Task: estimate the r²SCAN result for a Ga atom (with a share of the trapped electrons; neighbours O at 1.85, 1.86 and 1.97 Å; nearest metal Ga at 2.67 Å; 1.67 Å from the defect) at an O vacancy (charge 0; the missing O was bonded to 2 Ga and 1 Zn; nearest metals Ga at 1.6 Å, Ga at 1.7 Å, Zn at 2.6 Å, Ga at 3.3 Å and Zn at 3.5 Å) in a-InGaZnO₄ (low density, 5.24 g/cc) (remark: such values missed their lab check; a learned potential made the glass).
Answer: quadrupole coupling C_Q of ⁷¹Ga 9.5 MHz and field-gradient asymmetry η 0.27

Task: estimate the optB88-vdW//rev-vdW-DF2 result for SiF₂CH₃ adsorbed on Si-terminated TiSi₂(111) (Strukturbericht C54) (remark: the same calculation in rev-vdW-DF2 missed its lab check).
Answer: formation energy (against CH4(g), SiH4(g), HF(g) and H2(g)) -2.92 eV

Task: estimate the r²SCAN result for cubic rhenium(VI) oxide (at the r2SCAN equilibrium geometry).
Answer: product ρλ of resistivity and mean free path (constant mean free path) 12.9 ×10⁻¹⁶ Ω m²

Q: What does HSE06 ΔSCF on r²SCAN geometries give for an O atom (neighbours Ga at 1.95 Å (which has 5 O), Zn at 2.00 Å (4 O), In at 2.10 Å (5 O), In at 2.35 Å (6 O)) in amorphous 3:1:1 indium-gallium-zinc oxide (quenched sample no. 2, free of defects) (remark: not checked against measurements; a learned potential made the glass)?
A: The core-level O 1s binding-energy shift (relative to its element's mean in the defect-free film) is 0.40 eV.

Task: estimate the r²SCAN result for the nearest metal to an H on metal at an O vacancy holding one H (charge +1) in amorphous 10:1:1 indium-gallium-zinc oxide (remark: such values missed their lab check, which had only other elements; a learned potential made the glass).
Answer: size of the quadrupole coupling C_Q of ¹¹⁵In (mean over 11 sites where that is In) 171 MHz, size of the quadrupole coupling C_Q of ¹¹⁵In (lowest of 11 sites where that is In) 64 MHz, size of the quadrupole coupling C_Q of ¹¹⁵In (highest of 11 sites where that is In) 321 MHz, scatter (1σ) of the size of the quadrupole coupling C_Q of ¹¹⁵In (over 11 sites where that is In) 82 MHz, size of the quadrupole coupling C_Q of ¹¹⁵In (mean over the 7 sites where it's bonded to 4 O and 1 H) 193 MHz and size of the quadrupole coupling C_Q of ¹¹⁵In (mean over the 3 sites where it's bonded to 5 O and 1 H) 153 MHz

Q: What does optB88-vdW//rev-vdW-DF2 give for the surface step CH₃* + O* → CH₂* + OH* on the (101̄5) face of ruthenium (remark: the same calculation in rev-vdW-DF2 missed its lab check)?
A: The activation barrier from the separately adsorbed reactants is 1.53 eV.

Q: What does r²SCAN-D4//ωB97X-D3(BJ) give for the gas-phase dissociative ionization e⁻ + Nb(NtBu)(NEt2)3 → Nb(NEt2)3 + NtBu⁺ (rearranged) + 2 e⁻ (remark: not checked against measurements)?
A: The thermochemical threshold energy at 0 K is 11.42 eV.

Q: What does ωB97M(2)//PBE0-D3(BJ) give for the gas-phase reaction Sn(CF3)Cl3 → SnCl3 + CF3?
A: The bond dissociation enthalpy at 298 K is 242.6 kJ/mol.

Q: What does PBEsol give for a single pseudomorphic atomic layer of Ni on Cu(111) (remark: the added element's arrangement is assumed)?
A: The work function is 5.26 eV.

Q: What does RPBE on r²SCAN geometries give for an Ir atom occupying an Ta site in amorphous TaN (averaged over sites) (remark: not checked against measurements; a learned potential made the glass; some hops don't start from their lowest state; sites were chosen for an easy hop of the host's atom)?
A: The barrier to hop into a neighbouring Ta vacancy is 0.51 eV.

Task: estimate the r²SCAN+rVV10 result for initially clean monoclinic HfO₂(1̄11) with 0.8 × 10¹⁴ O atoms per cm² replaced, each by 2 Cl atoms (in-plane supercell area: 1.31 nm2).
Answer: mean Bader charge (added Cl bonded to 2 Hf) -0.71 e and mean Cl-Hf bond length (added Cl bonded to 2 Hf) 2.679 Å

Task: estimate the HSE06 ΔSCF on r²SCAN+rVV10 geometries result for a C atom (in a molecule with no bond to the surface; bonded to 2 H, N and C) of intact adsorbed BuNH2 on amorphous SiO2 with 4.1 OH per nm² (coverage 0.69 per nm²) (remark: its lab check passed, but had no case like this; one small patch, and a learned potential made the glass; the surface is metastable, as it has a lower form).
Answer: core-level C 1s binding energy (from the vacuum level of the adsorbate-free surface, calibrated to one measured line) 291.40 eV

Q: What does r²SCAN on r²SCAN+rVV10 geometries give for a C atom (in C7H10Pt; bonded to H, 2 C and Pt) of reacted Pt(MeCp)Me3 (split into C7H10Pt (on Co) and 2 × CH3 (on Co)) on bare (0001)-oriented cobalt surface (coverage 1.19 × 10¹⁴ cm⁻²) (remark: other products may be lower)?
A: The Bader charge of C (ground state) is -0.13 e, the Bader charge of C (with the core hole, counting its charge) is -1.17 e and the adsorbate's gain of Bader electrons with the core hole (which overstates the charge transfer) is 0.86.

Q: What does r²SCAN give for Ti at the fcc Rh Σ7 (321)[1̄11] symmetric tilt GB (one impurity atom per 0.81 nm²) (remark: this method missed its lab check)?
A: The segregation energy from a substitutional site in bulk Rh (negative if bound) (most stable site) is -0.02 eV.

Q: What does r²SCAN give for a near-interface O vacancy in SiO₂/4H-SiC(112̄0) (a-SiO₂ side, 0.6 Å from interface 2, local coordination 1 C + 1 Si) (remark: one site in one model; the same calculation in HSE06 missed its lab check)?
A: The transition level above valence band of 4H-SiC (+1/0) is 0.73 eV.

Task: estimate the ωB97X-D3(BJ) result for gaseous GaMeCl⁻ (singlet, anion of: chloro(methyl)gallium).
Answer: zero-point energy 0.948 eV, lowest harmonic wavenumber 100 cm-1 and highest harmonic wavenumber 3089 cm-1